First-principles data

compound; symmetry; case; method; remark; result
BAs; #216; under uniaxial tension along [221], all other stress components relaxed; r2SCAN; -; "tensile stress (true) at 1% extension 3.22 GPa; tensile stress (true) at 2.5% extension 7.72 GPa; tensile stress (true) at 5% extension 14.3 GPa; tensile stress (true) at 7.5% extension 19.8 GPa; tensile stress (true) at 10% extension 24.1 GPa; tensile stress (true) at 12.5% extension 27.3 GPa"
Ga on Al's site near the interface of amorphous Al2O3 on amorphous InGa3Zn2O8; -; 0.2 Å into the amorphous InGa3Zn2O8 from interface 1, at a site bonded to 5 O, Fermi level at the VBM of amorphous InGa3Zn2O8, against α-Ga and fcc Al; HISS; "one site in one model; a hybrid's energy for a metal is a doubtful reference; not checked against measurements"; E^f (q = 0) 3.13 eV
RuCp2 adsorbed on hydroxylated α-Al2O3(1-102), with 4.1 terminal OH and 4.1 bridging OH per nm²; -; undissociated, 0.82 molecules/nm²; HSE06-D3//r2SCAN+rVV10; not checked against measurements; ΔE_ads (negative means binding) -0.90 eV
reaction Ir(C2H4)2(Cp)* → Ir(C2H4)(Cp)* + C2H4* on Ir(111) precovered with 1.9 (Cp) per nm²; -; A = 1.61 nm²; harmonic transition-state theory on r2SCAN+rVV10//rev-vdW-DF2; "the same calculation in rev-vdW-DF2 missed its lab check on clean surfaces' barriers; the layer has a lower arrangement that the search missed; the barrier may be too high, as the path starts above the reactants' lowest state; may be too fast, as any rise to the separated fragments isn't counted"; "log10 k_fwd (s⁻¹) at 200 °C -1.5; log10 k_fwd (s⁻¹) at 300 °C 1.0; log10 k_fwd (s⁻¹) at 400 °C 2.8; log10 of the reactive uptake coefficient at 300 °C, excluding site blocking by the layer -5.9"
the reaction Si3H8* → SiH3SiHSiH3* + H* on Si-terminated TaSi2(10-12) precovered with 11.8 Si per nm²; -; 1.53 nm² cell; r2SCAN+rVV10//rev-vdW-DF2; the same calculation in rev-vdW-DF2 missed its lab check on clean surfaces' barriers; "activation barrier relative to the adsorbed reactant 0.43 eV; reverse reaction barrier with respect to separately adsorbed products 1.90 eV; transition-state energy referenced to the vapour-phase reactant -0.18 eV"
In2O3 (amorphous); -; reaction In-O + H2 → In-H + H-O of one molecule with one In-O bond, at one representative 2.11 Å In–O bond, attacked In coordinated by 5 O, leaving O by 4 In at 99°, 117° and 126° to that bond; r2SCAN on r2SCAN+rVV10 geometries; "the same calculation in r2SCAN+rVV10 missed its lab check on reaction energies; a learned potential made the glass; other bonds change too; the search is unsure in glasses with a metal; reducing the cations instead may be far more favourable"; E(product) − E(empty glass) − E(free molecule) 1.56 eV
an O vacancy near the interface of amorphous SiO2 on β-Ga2O3(-201); -; 6.1 Å into the β-Ga2O3 from interface 2, at a site bonded to 4 Ga, Fermi level at the VBM of β-Ga2O3, against O2 molecules; r2SCAN; "one site in one model; not checked against measurements"; "E^f (q = +1) 2.84 eV; E^f (q = 0) 4.60 eV"
Mo; #229; randomly distributed S_Mo substitutional defects, 3.0 defects per 100 lattice sites; r2SCAN on PBEsol geometries; -; "rough proportion of the projected density of states (PDOS) at the Fermi energy due to molybdenum 99 %; rough proportion of the projected density of states (PDOS) at the Fermi energy due to sulfur 1 %"